Relaxed structures from a DFT study of Cu on Si's site at the threading edge (a-type) dislocation in SiC (P63mc)

They can include metastable forms and reference structures, such as a clean host or a free molecule. Learned potentials proposed many of the starting structures, and made any amorphous part.

The defect in the dipole's cell (C240CuSi239, charge -1), relaxed in r2SCAN:
480
Lattice="13.9724 -16.1839 0.0157 16.7774 16.1839 -0.0009 0 0 10.0766" pbc="T T T"
Si 19.746 -5.756 0.018
Si 22.876 -5.739 0.016
Si 3.002 -3.273 0.006
Si 8.9 -3.328 0.01
Si 11.852 -3.196 0.01
Si 14.897 -3.147 0.01
Si 18.035 -3.054 0.015
Si 24.55 -3.038 0.022
Si 21.297 -2.909 0.018
Si 9.946 -0.522 0.008
Si 12.966 -0.446 0.008
Si 16.029 -0.391 0.012
Si 26.489 -0.393 0.017
Si 4.051 2.106 0.011
Si 7.655 2.097 0.024
Si 10.858 2.241 0.004
Si 9.015 4.911 0.002
Si 16.802 13.046 0.001
Si 13.731 13.084 0
Si 4.8 -0.776 0.078
Si 7.106 -0.801 0.111
Si 19.185 -0.263 0.108
Si 23.325 -0.271 0.079
C 5.952 -3.475 1.85
C 22.646 2.549 1.836
C 19.739 2.585 1.833
C 14.85 -13.968 1.898
C 13.502 -11.273 1.896
C 16.631 -11.32 1.908
C 10.445 -11.231 1.886
C 9.006 -8.58 1.882
C 12.043 -8.597 1.892
C 15.117 -8.592 1.901
C 18.226 -8.585 1.908
C 21.332 -8.551 1.912
C 7.483 -6.005 1.877
C 10.503 -5.955 1.888
C 13.528 -5.903 1.897
C 16.61 -5.855 1.903
C 19.728 -5.778 1.918
C 22.894 -5.768 1.913
C 8.901 -3.358 1.886
C 3.016 -3.268 1.888
C 11.847 -3.221 1.898
C 14.877 -3.169 1.902
C 21.299 -3.212 1.861
C 18 -3.071 1.911
C 24.583 -3.063 1.913
C 7.282 -0.755 1.939
C 4.669 -0.688 1.927
C 1.834 -0.496 1.875
C 10.027 -0.542 1.887
C 12.965 -0.456 1.893
C 15.971 -0.401 1.896
C 26.55 -0.404 1.901
C 29.595 -0.443 1.897
C 23.579 -0.175 1.882
C 4.113 2.091 1.897
C 7.516 2.057 1.905
C 10.786 2.215 1.895
C 13.891 2.295 1.887
C 28.527 2.258 1.889
C 16.866 2.392 1.867
C 25.53 2.354 1.877
C 5.824 4.808 1.894
C 8.983 4.883 1.903
C 12.11 4.972 1.893
C 15.164 5.034 1.884
C 18.158 5.11 1.873
C 21.187 5.145 1.877
C 24.214 5.056 1.873
C 10.471 7.668 1.895
C 13.563 7.699 1.889
C 16.609 7.718 1.883
C 19.649 7.695 1.878
C 22.725 7.656 1.877
C 21.196 10.216 1.875
C 18.172 10.33 1.883
C 12.047 10.393 1.892
C 15.132 10.378 1.887
C 16.81 13.031 1.888
C 13.752 13.065 1.89
C 18.983 -0.162 1.974
Si 13.213 -14.86 2.525
Si 11.926 -12.157 2.522
Si 15.02 -12.187 2.523
Si 10.507 -9.481 2.523
Si 13.567 -9.494 2.526
Si 16.668 -9.504 2.527
Si 19.789 -9.517 2.527
Si 9.002 -6.851 2.523
Si 5.945 -6.816 2.522
Si 12.029 -6.833 2.525
Si 15.09 -6.79 2.527
Si 18.199 -6.739 2.531
Si 21.318 -6.687 2.533
Si 4.443 -4.252 2.516
Si 7.451 -4.292 2.517
Si 10.417 -4.206 2.524
Si 13.406 -4.118 2.527
Si 16.497 -4.042 2.53
Si 26.112 -3.991 2.535
Si 19.681 -3.904 2.55
Si 22.931 -3.915 2.549
Si 5.968 -1.778 2.512
Si 8.719 -1.612 2.523
Si 3.184 -1.508 2.533
Si 11.566 -1.435 2.523
Si 14.553 -1.377 2.522
Si 17.64 -1.271 2.532
Si 24.87 -1.266 2.532
Si 27.999 -1.341 2.529
Si 5.73 0.961 2.469
Si 9.296 1.183 2.507
Si 2.374 1.251 2.504
Si 12.45 1.319 2.516
Si 15.488 1.381 2.516
Si 26.932 1.367 2.52
Si 18.414 1.536 2.505
Si 23.974 1.49 2.51
Si 4.214 3.907 2.501
Si 7.427 3.892 2.502
Si 10.601 4.018 2.512
Si 13.691 4.085 2.516
Si 25.669 4.097 2.517
Si 16.707 4.152 2.513
Si 19.686 4.287 2.519
Si 22.68 4.257 2.522
Si 8.931 6.72 2.517
Si 12.037 6.776 2.518
Si 15.101 6.808 2.518
Si 18.127 6.841 2.519
Si 24.242 6.779 2.52
Si 21.182 6.853 2.522
Si 19.66 9.415 2.521
Si 10.473 9.494 2.519
Si 13.579 9.489 2.519
Si 16.634 9.472 2.52
Si 18.259 12.078 2.521
Si 15.244 12.15 2.519
Si 17.059 14.805 2.516
Si 21.187 1.823 2.588
Cu 20.608 -0.449 3.292
C 5.951 -1.865 4.329
C 21.16 1.734 4.338
C 13.261 -14.865 4.425
C 11.945 -12.167 4.418
C 15.037 -12.189 4.423
C 10.51 -9.494 4.414
C 13.572 -9.501 4.421
C 16.674 -9.502 4.43
C 19.791 -9.527 4.437
C 9.003 -6.863 4.406
C 5.942 -6.825 4.402
C 12.025 -6.847 4.417
C 15.084 -6.799 4.428
C 18.204 -6.732 4.439
C 21.32 -6.692 4.442
C 4.438 -4.279 4.388
C 7.451 -4.322 4.393
C 10.411 -4.232 4.407
C 13.381 -4.136 4.422
C 16.476 -4.057 4.435
C 26.149 -4.01 4.438
C 8.744 -1.689 4.403
C 3.226 -1.529 4.408
C 11.52 -1.463 4.418
C 14.49 -1.402 4.419
C 28.048 -1.356 4.424
C 17.531 -1.309 4.419
C 24.947 -1.305 4.424
C 5.666 1.048 4.415
C 9.266 1.18 4.424
C 2.41 1.256 4.416
C 12.391 1.307 4.421
C 15.422 1.364 4.417
C 23.99 1.443 4.403
C 26.978 1.352 4.416
C 18.338 1.544 4.402
C 4.216 3.918 4.412
C 7.416 3.866 4.416
C 10.584 4.006 4.417
C 13.667 4.07 4.416
C 16.685 4.142 4.411
C 25.673 4.075 4.412
C 22.686 4.239 4.4
C 19.665 4.28 4.398
C 8.923 6.707 4.421
C 12.032 6.764 4.418
C 15.096 6.797 4.413
C 18.12 6.836 4.403
C 21.178 6.844 4.399
C 24.243 6.774 4.405
C 19.658 9.405 4.399
C 10.48 9.48 4.424
C 13.589 9.477 4.417
C 16.64 9.465 4.408
C 15.274 12.139 4.412
C 18.279 12.068 4.401
C 17.108 14.789 4.412
C 19.703 -3.855 4.455
C 22.968 -3.947 4.455
C 21.824 -1.226 4.521
Si 14.875 -13.974 5.046
Si 10.445 -11.256 5.043
Si 13.511 -11.284 5.043
Si 16.635 -11.321 5.041
Si 9.004 -8.594 5.043
Si 12.041 -8.612 5.044
Si 15.116 -8.599 5.045
Si 18.231 -8.581 5.048
Si 21.331 -8.552 5.05
Si 7.478 -6.026 5.042
Si 10.496 -5.974 5.045
Si 13.516 -5.916 5.046
Si 16.602 -5.86 5.05
Si 5.948 -3.52 5.047
Si 8.89 -3.414 5.049
Si 3.04 -3.283 5.035
Si 11.818 -3.238 5.044
Si 14.845 -3.179 5.046
Si 4.782 -0.705 5.002
Si 12.9 -0.473 5.049
Si 15.896 -0.41 5.048
Si 26.579 -0.418 5.041
Si 23.463 -0.319 5
Si 18.856 -0.164 4.978
Si 7.506 2.017 5.04
Si 4.11 2.106 5.022
Si 10.759 2.208 5.04
Si 28.549 2.241 5.044
Si 13.853 2.277 5.043
Si 25.526 2.298 5.042
Si 19.737 2.54 5.029
Si 22.625 2.482 5.025
Si 5.821 4.801 5.032
Si 8.973 4.864 5.029
Si 12.098 4.96 5.036
Si 15.152 5.02 5.039
Si 24.212 5.037 5.041
Si 18.151 5.099 5.039
Si 21.184 5.117 5.029
Si 22.721 7.641 5.039
Si 10.47 7.66 5.036
Si 13.564 7.69 5.038
Si 16.61 7.711 5.038
Si 19.648 7.682 5.037
Si 21.193 10.201 5.04
Si 18.181 10.322 5.037
Si 12.061 10.385 5.039
Si 15.145 10.372 5.038
Si 16.842 13.022 5.037
Si 13.787 13.061 5.036
Si 22.902 -5.765 5.054
Si 19.747 -5.744 5.051
Si 17.975 -3.069 5.056
Si 24.629 -3.07 5.054
Si 21.405 -2.952 5.062
Si 7.256 -1.009 5.095
Si 9.958 -0.56 5.065
Si 1.906 -0.505 5.057
Si 29.645 -0.453 5.052
Si 16.825 2.376 5.053
C 14.867 -13.968 6.94
C 13.507 -11.27 6.933
C 16.629 -11.312 6.936
C 10.445 -11.239 6.928
C 9.009 -8.57 6.923
C 12.042 -8.592 6.931
C 15.116 -8.589 6.938
C 18.233 -8.585 6.947
C 21.333 -8.554 6.949
C 7.484 -5.994 6.917
C 10.495 -5.941 6.926
C 13.52 -5.897 6.936
C 16.611 -5.854 6.947
C 5.949 -3.497 6.908
C 3.035 -3.28 6.905
C 8.867 -3.345 6.915
C 11.813 -3.216 6.928
C 14.858 -3.167 6.937
C 5.127 -0.785 6.876
C 6.767 -0.807 6.89
C 2.032 -0.51 6.939
C 9.805 -0.546 6.943
C 12.872 -0.465 6.935
C 15.913 -0.415 6.935
C 26.598 -0.415 6.931
C 29.675 -0.449 6.94
C 18.957 -0.319 6.859
C 23.55 -0.327 6.904
C 4.109 2.111 6.926
C 7.589 2.089 6.937
C 10.801 2.229 6.936
C 13.883 2.291 6.934
C 25.528 2.313 6.925
C 28.546 2.251 6.933
C 16.874 2.355 6.935
C 19.752 2.575 6.896
C 22.64 2.557 6.89
C 5.832 4.792 6.933
C 8.998 4.898 6.925
C 12.114 4.982 6.928
C 15.169 5.029 6.926
C 18.161 5.116 6.916
C 24.215 5.068 6.917
C 21.185 5.178 6.898
C 10.47 7.679 6.932
C 13.567 7.704 6.928
C 16.612 7.726 6.921
C 19.646 7.711 6.913
C 22.725 7.676 6.915
C 21.194 10.225 6.913
C 18.178 10.338 6.916
C 12.048 10.399 6.934
C 15.141 10.386 6.926
C 16.84 13.034 6.92
C 13.771 13.069 6.926
C 19.745 -5.754 6.951
C 22.877 -5.742 6.955
C 17.996 -3.076 6.954
C 24.587 -3.059 6.955
C 21.299 -2.891 6.976
Si 4.574 -2.493 7.546
Si 20.124 0.883 7.542
Si 22.34 0.857 7.547
Si 21.202 3.48 7.544
Si 16.521 -13.114 7.569
Si 13.357 -13.048 7.566
Si 11.994 -10.365 7.563
Si 15.084 -10.391 7.565
Si 18.229 -10.436 7.568
Si 8.971 -10.307 7.563
Si 7.491 -7.709 7.562
Si 10.525 -7.697 7.564
Si 13.569 -7.688 7.565
Si 16.662 -7.674 7.568
Si 19.774 -7.617 7.57
Si 22.876 -7.589 7.574
Si 5.954 -5.181 7.564
Si 8.962 -5.091 7.568
Si 11.968 -5.001 7.564
Si 15.023 -4.965 7.566
Si 18.132 -4.89 7.57
Si 24.48 -4.859 7.574
Si 21.304 -4.782 7.576
Si 7.337 -2.543 7.57
Si 10.245 -2.327 7.565
Si 13.257 -2.255 7.564
Si 16.33 -2.201 7.568
Si 26.242 -2.185 7.571
Si 19.512 -2.068 7.561
Si 23.06 -2.066 7.581
Si 3.752 0.339 7.567
Si 8.088 0.336 7.587
Si 0.555 0.445 7.559
Si 11.237 0.452 7.57
Si 14.303 0.51 7.569
Si 25.156 0.545 7.562
Si 28.202 0.482 7.568
Si 17.323 0.58 7.563
Si 5.842 2.924 7.57
Si 9.132 3.091 7.559
Si 12.288 3.191 7.561
Si 27.077 3.178 7.563
Si 15.331 3.251 7.566
Si 24.138 3.333 7.553
Si 18.262 3.382 7.556
Si 7.391 5.771 7.555
Si 10.525 5.86 7.556
Si 13.619 5.916 7.558
Si 16.646 5.972 7.559
Si 19.662 5.993 7.557
Si 22.719 5.96 7.558
Si 21.188 8.512 7.559
Si 12.019 8.6 7.558
Si 15.096 8.615 7.558
Si 18.141 8.594 7.557
Si 19.723 11.159 7.557
Si 13.626 11.291 7.557
Si 16.697 11.265 7.556
Si 18.416 13.902 7.555
Si 15.371 13.962 7.554
C 8.963 -10.297 9.444
C 7.494 -7.691 9.442
C 5.959 -5.15 9.435
C 4.517 -2.479 9.429
C 7.395 -2.502 9.437
C 3.564 0.367 9.435
C 8.284 0.374 9.443
C 25.039 0.569 9.447
C 20.415 0.885 9.439
C 22.045 0.872 9.434
C 27.047 3.197 9.446
C 15.371 3.271 9.447
C 24.111 3.343 9.422
C 18.3 3.391 9.422
C 21.206 3.535 9.409
C 16.657 5.98 9.443
C 19.665 6.015 9.436
C 22.724 5.982 9.435
C 21.193 8.526 9.44
C 18.137 8.603 9.444
C 19.71 11.166 9.446
C 16.682 11.275 9.45
C 18.368 13.913 9.447
C 15.325 13.97 9.45
C 14.433 -15.725 9.459
C 16.495 -13.104 9.472
C 13.325 -13.035 9.46
C 11.985 -10.353 9.455
C 15.076 -10.383 9.466
C 18.23 -10.44 9.474
C 10.528 -7.687 9.452
C 13.572 -7.676 9.462
C 16.667 -7.668 9.47
C 19.773 -7.615 9.476
C 22.876 -7.59 9.477
C 8.979 -5.073 9.45
C 11.985 -4.983 9.459
C 15.041 -4.952 9.465
C 18.145 -4.881 9.474
C 24.465 -4.854 9.475
C 21.304 -4.797 9.477
C 10.295 -2.303 9.455
C 13.307 -2.238 9.461
C 16.38 -2.188 9.469
C 26.195 -2.179 9.472
C 19.566 -2.058 9.495
C 23.001 -2.07 9.498
C 11.345 0.475 9.452
C 14.394 0.529 9.458
C 28.127 0.495 9.459
C 17.463 0.596 9.46
C 5.847 2.881 9.467
C 9.164 3.106 9.466
C 12.327 3.208 9.458
C 7.392 5.769 9.462
C 10.536 5.869 9.46
C 13.632 5.929 9.453
C 12.017 8.607 9.457
C 15.094 8.623 9.45
C 13.609 11.298 9.453
Si 14.816 -13.963 10.085
Si 13.487 -11.263 10.083
Si 16.614 -11.308 10.087
Si 10.427 -11.23 10.08
Si 9.002 -8.564 10.081
Si 12.039 -8.585 10.082
Si 15.114 -8.581 10.084
Si 18.233 -8.581 10.087
Si 21.334 -8.547 10.09
Si 7.484 -5.973 10.082
Si 10.505 -5.933 10.083
Si 13.533 -5.884 10.084
Si 16.623 -5.84 10.086
Si 5.949 -3.435 10.065
Si 1.899 -0.498 10.069
Si 29.589 -0.438 10.088
Si 13.944 2.305 10.078
Si 25.473 2.325 10.075
Si 28.493 2.259 10.081
Si 16.945 2.371 10.068
Si 22.584 2.549 10.057
Si 19.824 2.567 10.054
Si 5.833 4.79 10.071
Si 12.136 4.994 10.077
Si 15.191 5.042 10.075
Si 18.188 5.117 10.073
Si 24.197 5.064 10.074
Si 21.191 5.194 10.082
Si 10.476 7.688 10.076
Si 13.57 7.715 10.076
Si 16.617 7.729 10.076
Si 19.651 7.723 10.079
Si 22.729 7.685 10.078
Si 21.198 10.244 10.078
Si 18.167 10.343 10.078
Si 12.036 10.412 10.075
Si 15.127 10.395 10.076

The defect in the dipole's cell (C240CuSi239, charge -3), relaxed in r2SCAN:
480
Lattice="13.9724 -16.1839 0.0157 16.7774 16.1839 -0.0009 0 0 10.0766" pbc="T T T"
Si 7.483 -5.971 0.007
Si 19.753 -5.755 0.019
Si 22.857 -5.731 0.02
Si 2.996 -3.271 0.006
Si 8.903 -3.326 0.01
Si 11.861 -3.196 0.009
Si 14.913 -3.146 0.008
Si 18.05 -3.055 0.016
Si 24.522 -3.033 0.018
Si 9.961 -0.523 0.006
Si 12.991 -0.45 0.007
Si 16.068 -0.395 0.016
Si 26.452 -0.396 0.018
Si 4.045 2.103 0.008
Si 7.664 2.095 0.021
Si 22.573 2.546 0.014
Si 19.835 2.559 0.011
Si 18.195 5.111 0.006
Si 24.188 5.063 0.008
Si 21.189 5.191 0.017
Si 19.648 7.723 0.007
Si 22.725 7.686 0.007
Si 21.194 10.246 0.004
Si 18.16 10.344 0.003
Si 16.788 13.046 0
Si 21.282 -2.909 0.068
Si 4.798 -0.775 0.077
Si 7.109 -0.8 0.111
Si 19.205 -0.274 0.084
Si 23.286 -0.28 0.082
C 14.836 -13.97 1.897
C 13.493 -11.275 1.896
C 16.625 -11.324 1.906
C 10.432 -11.235 1.888
C 9.001 -8.579 1.885
C 12.039 -8.598 1.893
C 15.115 -8.595 1.901
C 18.226 -8.589 1.906
C 21.331 -8.557 1.909
C 7.481 -6.002 1.879
C 10.503 -5.953 1.889
C 13.53 -5.904 1.897
C 16.614 -5.857 1.902
C 19.734 -5.775 1.915
C 22.876 -5.75 1.916
C 5.95 -3.473 1.851
C 8.903 -3.356 1.887
C 3.009 -3.266 1.889
C 11.854 -3.222 1.897
C 14.89 -3.173 1.898
C 18.019 -3.082 1.904
C 24.554 -3.059 1.905
C 21.285 -3.009 1.904
C 7.286 -0.758 1.938
C 4.666 -0.69 1.925
C 1.821 -0.497 1.875
C 10.039 -0.544 1.887
C 12.991 -0.462 1.893
C 16.019 -0.407 1.904
C 26.499 -0.404 1.906
C 29.568 -0.445 1.898
C 19.041 -0.183 1.901
C 23.445 -0.209 1.898
C 4.106 2.089 1.894
C 7.522 2.056 1.903
C 10.803 2.213 1.893
C 13.915 2.29 1.885
C 25.504 2.342 1.877
C 28.508 2.255 1.889
C 16.9 2.376 1.87
C 22.609 2.526 1.866
C 19.782 2.552 1.861
C 5.823 4.802 1.892
C 8.989 4.88 1.901
C 12.119 4.972 1.892
C 15.179 5.028 1.885
C 18.175 5.1 1.879
C 21.186 5.145 1.886
C 24.199 5.052 1.88
C 10.468 7.673 1.895
C 13.563 7.7 1.889
C 16.611 7.717 1.885
C 19.647 7.698 1.883
C 22.721 7.659 1.882
C 21.192 10.22 1.877
C 18.166 10.333 1.885
C 12.034 10.399 1.89
C 15.124 10.381 1.887
C 16.798 13.032 1.887
C 13.731 13.066 1.887
Si 13.19 -14.862 2.524
Si 11.911 -12.16 2.522
Si 15.011 -12.189 2.521
Si 10.499 -9.484 2.524
Si 13.563 -9.494 2.525
Si 16.668 -9.504 2.525
Si 19.79 -9.516 2.524
Si 9.001 -6.85 2.525
Si 5.942 -6.815 2.525
Si 12.031 -6.831 2.525
Si 15.096 -6.787 2.526
Si 18.21 -6.731 2.528
Si 21.313 -6.678 2.529
Si 7.451 -4.289 2.517
Si 4.438 -4.249 2.517
Si 10.423 -4.203 2.523
Si 13.42 -4.114 2.526
Si 16.521 -4.036 2.529
Si 26.075 -3.979 2.533
Si 19.73 -3.866 2.533
Si 22.851 -3.852 2.533
Si 5.968 -1.776 2.511
Si 8.728 -1.61 2.522
Si 3.176 -1.506 2.532
Si 11.589 -1.435 2.522
Si 14.602 -1.379 2.524
Si 17.75 -1.282 2.541
Si 24.779 -1.265 2.536
Si 27.951 -1.339 2.528
Cu 21.282 -0.826 2.466
Si 5.725 0.962 2.467
Si 9.317 1.184 2.505
Si 2.36 1.251 2.503
Si 12.48 1.314 2.515
Si 15.53 1.368 2.519
Si 26.9 1.361 2.523
Si 18.469 1.493 2.512
Si 23.933 1.473 2.515
Si 4.211 3.906 2.498
Si 7.432 3.892 2.498
Si 10.613 4.017 2.51
Si 13.707 4.079 2.514
Si 16.731 4.133 2.514
Si 25.647 4.087 2.519
Si 19.703 4.25 2.531
Si 22.661 4.227 2.533
Si 8.931 6.723 2.514
Si 12.036 6.78 2.516
Si 15.105 6.802 2.518
Si 18.131 6.83 2.522
Si 21.178 6.847 2.528
Si 24.234 6.773 2.524
Si 19.655 9.415 2.523
Si 10.45 9.514 2.516
Si 13.565 9.494 2.517
Si 16.626 9.471 2.521
Si 18.248 12.081 2.521
Si 15.223 12.155 2.518
Si 17.036 14.806 2.515
Si 21.187 1.602 2.623
C 5.954 -1.859 4.329
C 13.24 -14.866 4.424
C 11.934 -12.168 4.419
C 15.028 -12.192 4.422
C 10.506 -9.491 4.416
C 13.568 -9.502 4.421
C 16.669 -9.508 4.428
C 19.79 -9.531 4.434
C 9.004 -6.854 4.408
C 5.94 -6.815 4.405
C 12.026 -6.844 4.417
C 15.084 -6.799 4.427
C 18.199 -6.744 4.436
C 21.312 -6.694 4.439
C 4.433 -4.272 4.39
C 7.453 -4.315 4.394
C 10.418 -4.226 4.407
C 13.393 -4.131 4.421
C 16.485 -4.052 4.434
C 26.11 -3.989 4.437
C 8.756 -1.683 4.404
C 3.218 -1.525 4.408
C 11.553 -1.459 4.418
C 14.567 -1.399 4.42
C 17.739 -1.298 4.427
C 24.792 -1.278 4.426
C 27.987 -1.348 4.424
C 5.655 1.046 4.412
C 9.286 1.18 4.422
C 2.396 1.256 4.415
C 12.422 1.304 4.419
C 15.466 1.354 4.415
C 26.95 1.354 4.417
C 18.431 1.466 4.402
C 23.955 1.453 4.406
C 21.177 1.767 4.395
C 4.213 3.916 4.409
C 7.421 3.865 4.414
C 10.596 4.005 4.415
C 13.682 4.065 4.414
C 16.709 4.118 4.412
C 25.662 4.077 4.415
C 19.667 4.295 4.407
C 22.689 4.273 4.408
C 8.924 6.706 4.418
C 12.03 6.77 4.417
C 15.098 6.793 4.413
C 18.116 6.843 4.407
C 24.244 6.79 4.409
C 21.175 6.858 4.405
C 19.652 9.413 4.402
C 10.459 9.503 4.422
C 13.576 9.485 4.416
C 16.63 9.472 4.409
C 15.251 12.149 4.412
C 18.267 12.075 4.403
C 17.082 14.793 4.412
C 19.679 -3.895 4.45
C 22.9 -3.877 4.451
C 21.268 -1.054 4.603
Si 14.857 -13.976 5.045
Si 10.432 -11.258 5.043
Si 13.5 -11.286 5.042
Si 16.628 -11.323 5.038
Si 9.003 -8.587 5.045
Si 12.038 -8.611 5.044
Si 15.114 -8.599 5.043
Si 18.229 -8.582 5.045
Si 21.331 -8.546 5.046
Si 7.478 -6.021 5.044
Si 10.499 -5.968 5.045
Si 13.522 -5.912 5.045
Si 16.609 -5.856 5.047
Si 19.74 -5.743 5.046
Si 22.87 -5.719 5.047
Si 5.947 -3.516 5.047
Si 8.896 -3.41 5.049
Si 3.031 -3.28 5.036
Si 11.833 -3.236 5.044
Si 14.87 -3.178 5.044
Si 18.011 -3.071 5.048
Si 24.56 -3.045 5.049
Si 4.78 -0.703 5
Si 12.955 -0.476 5.044
Si 29.604 -0.452 5.05
Si 16.032 -0.421 5.031
Si 26.486 -0.413 5.035
Si 19.318 -0.261 4.998
Si 23.193 -0.283 5.001
Si 7.523 2.02 5.039
Si 4.102 2.106 5.02
Si 10.786 2.207 5.038
Si 28.522 2.237 5.044
Si 13.896 2.267 5.039
Si 16.907 2.323 5.042
Si 25.489 2.292 5.044
Si 19.759 2.545 5.037
Si 22.612 2.522 5.037
Si 5.822 4.801 5.029
Si 8.983 4.866 5.026
Si 12.112 4.961 5.033
Si 15.175 5.004 5.036
Si 24.208 5.05 5.045
Si 18.158 5.097 5.042
Si 21.181 5.125 5.035
Si 22.717 7.647 5.043
Si 10.464 7.675 5.032
Si 13.563 7.692 5.036
Si 16.608 7.712 5.039
Si 19.643 7.686 5.04
Si 21.188 10.205 5.042
Si 18.172 10.326 5.037
Si 12.039 10.401 5.036
Si 15.131 10.379 5.037
Si 16.822 13.025 5.036
Si 13.751 13.067 5.033
Si 21.281 -2.866 5.062
Si 7.264 -1.004 5.093
Si 9.983 -0.559 5.063
Si 1.888 -0.504 5.055
C 14.853 -13.971 6.939
C 13.499 -11.272 6.932
C 16.623 -11.317 6.934
C 10.438 -11.238 6.93
C 9.009 -8.563 6.926
C 12.039 -8.592 6.931
C 15.113 -8.592 6.937
C 18.23 -8.592 6.944
C 21.333 -8.558 6.946
C 7.484 -5.989 6.919
C 10.496 -5.937 6.927
C 13.522 -5.898 6.935
C 16.611 -5.859 6.944
C 19.741 -5.766 6.948
C 22.868 -5.739 6.949
C 5.948 -3.494 6.908
C 3.029 -3.276 6.906
C 8.87 -3.341 6.916
C 11.821 -3.215 6.928
C 14.869 -3.17 6.937
C 5.125 -0.784 6.875
C 6.771 -0.806 6.889
C 2.017 -0.51 6.937
C 9.821 -0.546 6.941
C 12.898 -0.469 6.932
C 29.65 -0.45 6.938
C 15.952 -0.426 6.922
C 26.56 -0.416 6.926
C 18.992 -0.328 6.896
C 23.496 -0.326 6.901
C 4.102 2.108 6.924
C 7.599 2.087 6.935
C 10.818 2.226 6.933
C 28.529 2.249 6.932
C 13.904 2.284 6.93
C 16.899 2.344 6.928
C 25.512 2.314 6.928
C 19.754 2.589 6.909
C 22.643 2.58 6.905
C 5.833 4.787 6.93
C 9.005 4.895 6.922
C 12.123 4.98 6.926
C 15.179 5.025 6.925
C 18.163 5.12 6.922
C 24.215 5.079 6.924
C 21.185 5.188 6.906
C 10.47 7.681 6.929
C 13.566 7.705 6.927
C 16.61 7.73 6.923
C 19.643 7.718 6.917
C 22.724 7.683 6.919
C 21.19 10.23 6.915
C 18.171 10.343 6.918
C 12.038 10.403 6.932
C 15.132 10.391 6.926
C 16.827 13.037 6.92
C 13.751 13.072 6.926
C 18.007 -3.085 6.952
C 24.562 -3.055 6.954
C 21.279 -2.915 6.987
Si 4.571 -2.492 7.546
Si 17.373 0.56 7.549
Si 13.34 -13.052 7.565
Si 16.511 -13.116 7.567
Si 11.985 -10.366 7.564
Si 15.077 -10.394 7.563
Si 18.227 -10.439 7.565
Si 8.965 -10.302 7.568
Si 7.488 -7.706 7.565
Si 10.523 -7.694 7.566
Si 13.568 -7.688 7.564
Si 16.662 -7.675 7.566
Si 19.773 -7.616 7.568
Si 22.873 -7.581 7.569
Si 5.952 -5.179 7.565
Si 8.963 -5.088 7.568
Si 11.973 -4.999 7.564
Si 15.031 -4.965 7.565
Si 18.138 -4.89 7.569
Si 24.462 -4.851 7.572
Si 21.295 -4.778 7.585
Si 7.339 -2.541 7.569
Si 10.254 -2.327 7.564
Si 13.275 -2.258 7.562
Si 16.357 -2.207 7.562
Si 26.209 -2.185 7.567
Si 19.527 -2.069 7.58
Si 23.018 -2.069 7.582
Si 3.743 0.338 7.565
Si 8.099 0.335 7.585
Si 0.534 0.442 7.557
Si 11.262 0.448 7.567
Si 14.345 0.499 7.559
Si 25.109 0.539 7.554
Si 28.167 0.477 7.564
Si 20.127 0.896 7.562
Si 22.326 0.88 7.56
Si 5.843 2.923 7.567
Si 9.146 3.09 7.556
Si 12.311 3.186 7.557
Si 15.36 3.238 7.558
Si 27.057 3.175 7.563
Si 24.13 3.342 7.568
Si 18.272 3.379 7.567
Si 21.2 3.485 7.559
Si 7.395 5.771 7.552
Si 10.533 5.862 7.553
Si 13.63 5.914 7.555
Si 16.652 5.971 7.561
Si 19.661 5.994 7.563
Si 22.715 5.964 7.565
Si 21.184 8.514 7.562
Si 12.016 8.604 7.555
Si 15.093 8.617 7.558
Si 18.137 8.596 7.559
Si 19.717 11.162 7.558
Si 13.612 11.294 7.556
Si 16.687 11.267 7.556
Si 18.404 13.902 7.555
Si 15.349 13.961 7.552
C 8.957 -10.293 9.448
C 7.492 -7.687 9.445
C 5.957 -5.147 9.436
C 4.514 -2.479 9.429
C 7.395 -2.502 9.437
C 3.556 0.363 9.434
C 8.291 0.371 9.442
C 17.473 0.599 9.44
C 25.014 0.569 9.445
C 20.419 0.898 9.441
C 22.039 0.884 9.44
C 27.034 3.198 9.447
C 15.39 3.267 9.444
C 24.101 3.349 9.436
C 18.312 3.392 9.434
C 21.206 3.539 9.423
C 16.663 5.982 9.447
C 19.666 6.02 9.442
C 22.721 5.988 9.442
C 21.191 8.531 9.443
C 18.135 8.607 9.447
C 19.706 11.169 9.447
C 18.36 13.913 9.446
C 15.312 13.969 9.449
C 14.418 -15.728 9.458
C 16.486 -13.109 9.47
C 13.312 -13.038 9.46
C 11.978 -10.353 9.456
C 15.071 -10.387 9.465
C 18.227 -10.448 9.472
C 10.526 -7.685 9.454
C 13.57 -7.678 9.461
C 16.665 -7.674 9.468
C 19.771 -7.625 9.473
C 22.875 -7.592 9.474
C 8.979 -5.071 9.451
C 11.986 -4.984 9.459
C 15.044 -4.956 9.464
C 18.147 -4.89 9.472
C 24.454 -4.854 9.473
C 21.296 -4.806 9.475
C 10.3 -2.305 9.454
C 13.315 -2.243 9.459
C 16.392 -2.193 9.466
C 26.178 -2.18 9.468
C 19.567 -2.074 9.493
C 22.984 -2.076 9.491
C 11.359 0.47 9.45
C 14.415 0.521 9.454
C 28.105 0.492 9.459
C 5.847 2.875 9.464
C 9.174 3.102 9.464
C 12.342 3.204 9.455
C 7.395 5.762 9.459
C 10.542 5.867 9.458
C 13.64 5.928 9.452
C 12.016 8.608 9.455
C 15.093 8.624 9.451
C 13.6 11.299 9.452
C 16.675 11.276 9.45
Si 14.801 -13.966 10.084
Si 13.479 -11.266 10.082
Si 16.609 -11.311 10.085
Si 10.416 -11.233 10.082
Si 8.999 -8.564 10.084
Si 12.036 -8.585 10.083
Si 15.114 -8.582 10.083
Si 18.234 -8.583 10.085
Si 21.333 -8.547 10.087
Si 10.506 -5.932 10.084
Si 13.539 -5.883 10.083
Si 16.631 -5.84 10.085
Si 5.948 -3.433 10.066
Si 1.886 -0.499 10.068
Si 29.565 -0.44 10.088
Si 10.877 2.238 10.078
Si 13.97 2.297 10.075
Si 25.452 2.318 10.077
Si 28.473 2.255 10.081
Si 16.969 2.355 10.071
Si 5.834 4.787 10.069
Si 9.021 4.908 10.076
Si 12.146 4.992 10.075
Si 15.203 5.034 10.075
Si 10.473 7.691 10.074
Si 13.569 7.714 10.075
Si 16.616 7.728 10.078
Si 12.021 10.417 10.074
Si 15.117 10.397 10.076
Si 13.71 13.086 10.074
